Simulation summary

crystal  system  method  remark  average net cation charge from Bader analysis in cation layer 7, counted from the termination with the higher vacuum level [e]  average net cation charge from Bader analysis in cation layer 8, counted from the termination with the higher vacuum level [e]
a free-standing (011) film of 8 cation layers cut from monoclinic (P21/c) Hf0.5Zr0.5O2  Hf and Zr in alternate planes, with 3 × (O added as a peroxide) on each face per 38 Å² cell  r²SCAN+rVV10  not checked against measurements  2.64  2.61